Calculated properties

Compound; Symmetry; Case; Method; Remark; Directionally averaged hole effective mass (harmonic mean) [m0]
SiGe; I-4m2, #119; (001) biaxial strain, ε_∥ = -2.4%, ε_⊥ = 0; GLLB-SC; -; 0.171
Ca₅Cl₂Br₈; P4/n, #85; -; DFT (PBE); -; 2.617
CaPbSn₂O₆; P4/mmm, #123; -; vdW-DF-C09; doubtful; 1.792
scrutinyite-type tin dioxide; -; -; DFT (PBE); doubtful; 2.324
Ba₂HfZrO₆; P4/mmm, #123; same cell size and shape as Pb₂HfZrO₆; DFT (r2SCAN); doubtful; 1.269
NaLaHf₂O₆; Amm2, #38; at 2 GPa; DFT (PBEsol); -; 1.401
GeBi₂Sb₂S₇; P3m1, #156; -; rVV10; -; 0.395
PbB₂SnO₆; R-3, #148; -; PW91; -; 1.855
Cd5HgS2Se4; P3m1; -; r2SCAN+D3(BJ); -; 0.241
SnSi2CO8; C2; -; DFT (PBEsol); doubtful; 3.285
Sc₂In₂YAlN₆; Cm, #8; -; DFT (LDA); doubtful; 2.691
WMoSe₄; Pmmn, #59; biaxially strained by +1% in the (010) plane; DFT (PBE); -; 0.802
PbZnSSe; P3m1, #156; -; DFT (LDA); doubtful: the gap is so narrow that the bands may be inverted; 0.178
BaPbTi₂O₆; Amm2, #38; biaxially strained by +1.5% in the (001) plane; SCAN; doubtful; 1.429
scheelite strontium tungstate; I4₁/a, #88; ε_[001] = +1.2%, uniaxial; mBJ; -; 3.106
Sn₂Ge₂Se₃Te; Pm, #6; ε_[010] = -0.8%, uniaxial; rev-vdW-DF2; doubtful: the gap is so narrow that the bands may be inverted; 0.230